Calculated properties

trigonal YF₃(0001) slab (P3̄c1, no. 165), t_film = 6.9 Å
functional: HSE
calculated band gap: 9.1 eV

Pd2PtSn4 (C2/m)
functional: r²SCAN
remark: doubtful: it includes the strain energy of another functional's geometry
energy of mixing from Pt3Sn4 and Pd3Sn4 in the R-3m structure: 0.617 meV/atom

trigonal Zn₅MgS₅Se (P3m1, no. 156)
functional: BEEF-vdW
calculated widest gap near the Fermi level: 1.756 eV
calculated gap between filled and empty levels: 1.756 eV

cubic InSc₂Mg (Fm3̄m, no. 225), neutral Mg vacancy (V(Mg)), pure-element reservoirs, 32-atom supercell
functional: PET-MAD-S 1.6 (machine-learned potential)
defect formation energy: 0.7 eV

Co3PtNi2 (P3m1), (11-20) surface, 6.4 Å film
functional: HSEsol
calculated band gap: 0.0 eV

hexagonal AlLa₃BeS₇ (P6₃, no. 173), substitutional Bi on the S site (Bi(S)) (site 1 of 3), 1 in every 28 substituted
functional: HSE
remark: doubtful: it includes the strain energy of another functional's geometry
substitution energy: 4.6 eV

Cd2SiO4 (Fddd), (001) surface, 5.9 Å film
functional: HSE
surface energy: 0.8 J/m2

hexagonal GaTi₄C₂S(112̄0) slab (P6̄m2, no. 187), t_film = 7.8 Å
functional: r²SCAN
surface energy: 2.4 J/m2

tetragonal Al₂Ni(1 0 0) slab (I4/mmm, no. 139), t_film = 6.0 Å
functional: HSE03
work function: 4.4 eV

G-phase Al₁₂Mn, substitutional Si on the Mn site (Si(Mn)), 1 in every 4 substituted
functional: GGA-PBEsol
remark: doubtful
substitution energy: 3.0 eV

hexagonal Sn₃TiSr(112̄0) slab (P6₃/mmc, no. 194), t_film = 13.8 Å
functional: HISS
calculated band gap: 0.0 eV

trigonal Pt₅SSe₈Te (P3m1, no. 156), neutral Se-on-Pt antisite defect (Se(Pt)) (site 1 of 5), supercell of 45 atoms
functional: rVV10
density of states within about 0.4 eV of the Fermi level: 0.309 states/eV per atom